- amorphous InGaZnO4 (a-InGaZnO4), O atom (neighbours Ga at 1.86 Å (which has 4 O), Zn at 1.97 Å (4 O), In at 2.10 Å (4 O); 3.23 Å from the defect) at an O vacancy (charge +1; the missing O was bonded to 2 In and 1 Ga; nearest metals In at 2.1 Å, In at 2.2 Å, Ga at 3.0 Å, In at 3.2 Å and Ga at 3.5 Å): HSE06 on r2SCAN geometries (remark: a learned potential made the glass; it may ionize in a larger cell; this form is never the stable one in HSE06) net s spin on the atom (in its PAW sphere) 0.005 electrons, net p spin on the atom (in its PAW sphere) 0.050 electrons